Computed values

According to HSE06 ΔSCF, an O atom (bonded to 2 Si at 1.62 to 1.71 Å with an angle of 167°; 3.8 Å from the defect's centre; 0.1 Å into the amorphous SiO2 from the interface) at a Si vacancy (charge -1; spin moment 1 μB; 3.4 Å into the Si0.75Ge0.25 from the interface) in a stack of SiO₂ on the (001) surface of Si₀.₇₅Ge₀.₂₅ constrained in plane to the silicon lattice (remark: atoms' shifts narrowly missed their lab check; one small model of the interface; the alloy is an ordered stand-in; the mean of any spin-split line; atoms move off their sites; a bond of the stack has broken; the defect has rebonded away from its first site) has an O 1s chemical shift relative to the same atom in the absence of the defect of -0.81 eV. According to r2SCAN molecular dynamics, a recoiling N atom in GaN (P63mc) (wurtzite structure, bonded to 4 Ga, 192-atom cell at 0 K, kicked along [0.45 -1 0.55 0.56], 32° from pointing at a bonded neighbour, on a line that passes 1.0 Å from the Ga atom 1.6 Å ahead, one trajectory after a recoil of 15.7 eV) has a PKA kinetic energy at t = 26.14 fs of 2.01 eV, a PKA kinetic energy at t = 39.17 fs of 0.45 eV, a PKA kinetic energy at t = 59.54 fs of 0.79 eV, a PKA kinetic energy at t = 87.34 fs of 0.26 eV, a PKA kinetic energy at t = 131.26 fs of 0.15 eV and a PKA kinetic energy at t = 197.24 fs of 0.49 eV. At the r2SCAN on r2SCAN+rVV10 geometries level, an F atom (bonded to C; F-C 1.30 Å; one of 4 alike) of intact adsorbed hexafluorobutadiene on amorphous Al₂O₃ with 7.2 F atoms/nm² (θ = 0.90 nm⁻²) (remark: one small patch, and a learned potential made the glass; the surface is metastable, as it has a lower form) shows a ground-state q_Bader(F) of -0.65 e, a F Bader charge (core-hole state, incl. hole charge) of 0.07 e, a Bader electrons gained by the adsorbate upon core-hole creation (overestimates the charge transfer) of 0.05 and a spread of the F 1s initial-state shifts across like atoms (highest minus lowest) of 0.40 eV. At the RPBE//rev-vdW-DF2 level, Cp adsorbed on Cu(111) (remark: the same calculation in rev-vdW-DF2 missed its lab check) shows a formation energy (reference species: CH₄(g), H₂(g)) of 6.96 eV. At the HISS level, W on Hf's site next to interstitial H in monoclinic HfO2 (P21/c) (net spin 0 μB at charge +3 and 1 μB at charge +2) (remark: the pair isn't bound at some charges; such barriers missed their lab check, and real ones can be far lower) shows a classical electron capture barrier at charge +3 from the configuration coordinate diagram of 1.68 eV and an electron capture barrier from Marcus theory (initial charge state +3) of 1.74 eV. At the optB88-vdW//rev-vdW-DF2 level, the AlI₃* → AlI₂* + I* step on Al/Sc-terminated Al₃Sc(111) carrying 2.5 preadsorbed N,N'-dimethylacetamidinate (Me-amd) ligands per nm² (2.03 nm² cell, Me-amd: N,N'-dimethylacetamidinate) (remark: the same calculation in rev-vdW-DF2 missed its lab check on clean surfaces' barriers) shows a transition-state energy referenced to the vapor-phase reactant of -1.98 eV. According to DFT (PBEsol), one adsorbed Ni atom on an Re(0001) substrate (remark: the same calculation in r2SCAN+rVV10 missed its lab check on barriers) has an adatom migration barrier for hopping in the most favorable direction of 0.440 eV. At the r2SCAN+rVV10//rev-vdW-DF2 level, the reaction (CH3)2NNH2* → N(CH3)2* + NH2* on Ir(111) precovered with 2.5 Me-amd per nm² (1.61 nm² cell, Me-amd: N,N'-dimethylacetamidinate) (remark: the same calculation in rev-vdW-DF2 missed its lab check on clean surfaces' barriers; any barrier to entering the layer is left out) shows a transition-state energy referenced to the vapor-phase reactant of -1.10 eV. At the r2SCAN+rVV10 level, the band of the rock of CH3 bonded to Al (mixed with the motion of the slab's own bonds; the higher in wavenumber of 2 such; 2 modes per cell) at the reacting site after the step Hf-O-H* + AlMe3 → Hf-O-AlMe2* + CH4 (earlier: HfCl4 binds at O-H and loses Cl as HCl, then H2O replaces the grafted group's Cl with OH, releasing HCl (three times)) on α-cristobalite SiO2(101) with 4.9 single silanols per nm² (1.6 nm² cell) (remark: the product may have lower forms; less sure, as it couples to atoms that were held) shows a band composition (share of the assigned motion) of 42 %. At the r2SCAN+rVV10 level, the band of the symmetric Ru-C stretch of C bonded to O and Ru (one mode per cell) at the reacting site after the step Ru(chd)(CO)3 → Ru(chd)(CO)2* + CO (chd = 1,3-cyclohexadiene) on β-Si₃N₄(0001) functionalized with NH₂ at 6.0/nm² and NH at 6.0/nm² (lateral cell size 1.5 nm²) (remark: the product may have lower forms) shows an average length of the stretching bonds of 1.882 Å and a longitudinal Cartesian force constant between the bonded atoms of 11.2 eV/Å². At the optB88-vdW on rev-vdW-DF2 geometries level, an ordered monolayer of the sulfonic acid C8H18O3S (R-SO3H → RSO3* + ½ H2, R = octyl) on bare (111)-oriented silver surface (surface density 3.47 molecules per nm², 1 in each cell) (remark: not checked against measurements; noisy by about 0.05 eV) shows a WF of the uncoated surface of 4.82 eV. At the r2SCAN+rVV10 with spin–orbit coupling level, CH_Se substitutional complex in monolayer 1T-ZrSe₂ without substrate (remark: depends on the cell's size; one charge is never the lowest in HSE06 (negative U); such values missed their lab check) shows a charge-state transition level (+/0) referenced to the VBM of -0.49 eV, a charge-state transition level (+/0) under the CBM of 1.18 eV and a (+1/0) charge transition level relative to the vacuum level of -6.33 eV.